When CoIr3Si2 (space group Pmc21) is calculated with r2SCAN meta-GGA, the N(EF) including spin-orbit coupling is 0.58 per eV per atom and the cohesive energy including spin-orbit coupling is 5.95 eV atom⁻¹.
When LaMg4Cu (space group P-62m) is calculated with r2SCAN meta-GGA, the La 5d partial density of states at the Fermi level per eV per La atom is 1.80, the La 4f partial density of states at the Fermi level per eV per La atom is 0.11 and the Cu 3d partial density of states at the Fermi level per eV per Cu atom is 0.080.